DFT results

Within PW6B95-D3(BJ)//ωB97X-D3(BJ), the gas-phase formation of Ti(NH<sub>2</sub>NH)(CH<sub>3</sub>)Cl<sub>2</sub> and HCl from Ti(CH<sub>3</sub>)Cl<sub>3</sub> and N<sub>2</sub>H<sub>4</sub> by protonolysis (remark: the same calculation in ωB97M-V missed its lab check on activation energies; the saddle lies below the separated products) is found to have a ΔH‡ (298 K, singlet path, vs. separated reactants) of 6.7 kJ/mol.